Computed values

1. LuZnSn₂(100) slab in P4/nmm, tetragonal, film thickness 8.5 Å: r2SCAN+SOC surface energy per unit area 0.9 J m-2
2. PbZrO3 in P21/c, (100) surface, 13.9 Å film: PBEsol surface energy per unit area 0.5 J m-2
3. ordered Ga₀.₅Al₀.₅Sb(110) slab in I4̄2d, tetragonal, film thickness 17.4 Å: PBEsol surface energy per unit area 0.6 J m-2
4. ScInAl(112̄0) slab in P6̄m2, hexagonal, film thickness 13.9 Å: LDA (remark: doubtful: it includes the strain energy of another functional's geometry) surface energy per unit area 1.1 J m-2
5. V2AlN in P63/mmc, (11-20) surface, 4.3 Å film: HSE06 (remark: doubtful: it includes the strain energy of another functional's geometry) surface energy per unit area 2.2 J m-2
6. Mg₂TaN₃(100) slab in Cmc2₁, orthorhombic, film thickness 10.1 Å: optB86b-vdW (remark: doubtful: it includes the strain energy of another functional's geometry) surface energy per unit area 1.4 J m-2
7. BaAu₂GaSi(100) slab in P4/nmm, tetragonal, film thickness 9.1 Å: r2SCAN+SOC (remark: doubtful: it includes the strain energy of another functional's geometry) surface energy per unit area 0.8 J m-2
8. CaCuAs(112̄0) slab in P6̄m2, hexagonal, film thickness 4.1 Å: r2SCAN+rVV10 (remark: doubtful: it includes the strain energy of another functional's geometry) surface energy per unit area 1.2 J m-2